DFT results

| Formula | Theory | Remark | Result | measured |
|---|---|---|---|---|
| Ti5Si3 on ZnS(110) | r²SCAN | - | interface energy per unit area 0.11 J m⁻² | - |
| Zn₀.₈₁₂₅Cd₀.₁₈₇₅Se/ZnS₀.₆₈₇₅Te₀.₃₁₂₅ heterostructure, pseudomorphic on GaAs(110) | HSE06 + spin-orbit coupling | - | barrier height for electrons going from Zn₀.₈₁₂₅Cd₀.₁₈₇₅Se to ZnS₀.₆₈₇₅Te₀.₃₁₂₅ 0.169 eV; barrier height for holes going from Zn₀.₈₁₂₅Cd₀.₁₈₇₅Se to ZnS₀.₆₈₇₅Te₀.₃₁₂₅ -0.287 eV; calculated bandgap of Zn₀.₈₁₂₅Cd₀.₁₈₇₅Se 2.072 eV; calculated bandgap of ZnS₀.₆₈₇₅Te₀.₃₁₂₅ 1.954 eV | - |
| R-3c AlF₃(10-14) on a Pm-3m ScF₃(110) substrate | r²SCAN+rVV10 | - | work of interfacial separation 1.47 J m⁻²; d_min (film–substrate) 1.80 Å; interface dipole 0.94 eV | - |
| Gd on AlGaSb2(110) | r²SCAN with HSE06 band edges | this method failed a lab check: a barrier's change between two contacts on one III–V crystal; this method failed a lab check: a barrier's change between two nitrides or other such compounds on Si or Ge; 4f levels left out | Schottky barrier height for electrons 0.19 eV; Schottky barrier height for holes 0.66 eV | - |
| I4/mcm CuAl₂(101) on a P6₃/mmc Ti₂GaN(0001) substrate | r²SCAN+rVV10 | - | work of interfacial separation 3.79 J m⁻²; d_min (film–substrate) 2.55 Å; work function of CuAl₂ minus that of Ti₂GaN -0.23 eV | - |
| film of V₃Sb on Ga₂AsSb(001) | r²SCAN with HSE06 band edges | this method failed its lab check | Schottky barrier height for electrons 0.19 eV; Schottky barrier height for holes 0.22 eV | - |
| I41/amd HfSiO4(110) on Pm-3m RuAl(100) | r²SCAN+rVV10 | this method missed its lab check | zero-frequency relative permittivity of the film's bulk crystal in the out-of-plane direction 11.4; surface-normal component of the film material's bulk electronic dielectric tensor 3.66 | - |
| Fm-3m Cu(100) on a Cmc2₁ Si₂N₂O(110) substrate | r²SCAN+rVV10 | - | d_min (film–substrate) 2.02 Å; interface dipole -0.56 eV | - |
| In₀.₂₅Al₀.₂₅Ga₀.₅As₀.₂₅Sb₀.₇₅/In₀.₁₂₅Al₀.₄₃₇₅Ga₀.₄₃₇₅Sb heterostructure, pseudomorphic on InAs(001) | HSE06 + spin-orbit coupling | - | barrier height for electrons going from In₀.₂₅Al₀.₂₅Ga₀.₅As₀.₂₅Sb₀.₇₅ to In₀.₁₂₅Al₀.₄₃₇₅Ga₀.₄₃₇₅Sb 0.471 eV; barrier height for holes going from In₀.₂₅Al₀.₂₅Ga₀.₅As₀.₂₅Sb₀.₇₅ to In₀.₁₂₅Al₀.₄₃₇₅Ga₀.₄₃₇₅Sb -0.077 eV; calculated bandgap of In₀.₂₅Al₀.₂₅Ga₀.₅As₀.₂₅Sb₀.₇₅ 0.680 eV; calculated bandgap of In₀.₁₂₅Al₀.₄₃₇₅Ga₀.₄₃₇₅Sb 1.075 eV | - |
| Sr-terminated SrHfO₃(010) (orthorhombic perovskite type)/Co(0001) interface | r²SCAN+rVV10 | this method failed a lab check: a work of adhesion's change between two substrates | work of separation (WoS) 1.28 J m⁻²; work of adhesion (capped at twice the metal surface energy) 1.28 J m⁻²; wetting angle 120 degrees | - |
| F-43m GaP(110)/Ia-3 Gd₂O₃(110) heterostructure | r²SCAN+rVV10 with HSE06 band edges | 4f levels left out | barrier height for holes going from GaP to Gd₂O₃ 2.93 eV; barrier height for electrons going from Gd₂O₃ to GaP -0.25 eV | - |
| crystalline Nb₃Al on an a-ZrO₂ substrate, with 2 O/nm² at the interface | r²SCAN with HSE06 band edges | a learned potential made the glass; doubtful | Schottky barrier height for holes 4.104 eV | - |
| R-3m Bi(0001) on a R-3 MnTiO₃(0001) substrate | r²SCAN+rVV10 | this method failed a lab check: work of separation | work of interfacial separation 0.52 J m⁻² | - |
| P4/nmm BiOF(001) on a Fm-3m MgO(100) substrate | r²SCAN+rVV10 | - | work of interfacial separation 0.62 J m⁻²; d_min (film–substrate) 2.10 Å; interface dipole 0.09 eV | - |
| Pm-3m HoHg(111) on P42/nmc HgI2(001) | r²SCAN+rVV10 | this method failed a lab check: work of separation | work of interfacial separation 1.93 J m⁻² | - |
| MoSi2 on Si(110) | r²SCAN with HSE06 band edges | this method failed its lab check | Schottky barrier height for electrons 0.55 eV; Schottky barrier height for holes 0.57 eV | MoSi2 on Si: Schottky barrier for electrons = 0.55 eV (n-type Si), Schottky barrier for holes = 0.55 eV (p-type Si) |